First-principles data

1. amorphous SiO2 film surface with an areal OH density of 4.1/nm², reaction O-H* + Hf(MeCp)2Me2 → O-Hf(MeCp)2Me* + CH4 (Hf(MeCp)2Me2 = dimethylbis(methylcyclopentadienyl)hafnium) at a full inhibitor layer of acetic acid (bound by AcOH + OH* → C2H3O2* + H2O; 3.4 per nm²), 1.45 nm² cell, gas at 10 Pa: transition-state theory on HSE06-D3(BJ)//r²SCAN+rVV10 (remark: not checked against measurements; a spectator ligand has slipped on or left its metal; one patch of a glass that a learned potential made; the slab has a lower form; with estimated vibrations) base-10 logarithm of the per-site net rate in s⁻¹ at 150 °C, assuming no competing reactions -12.6, base-10 logarithm of the per-site net rate in s⁻¹ at 250 °C, assuming no competing reactions -10.6, base-10 logarithm of the per-site net rate in s⁻¹ at 350 °C, assuming no competing reactions -9.3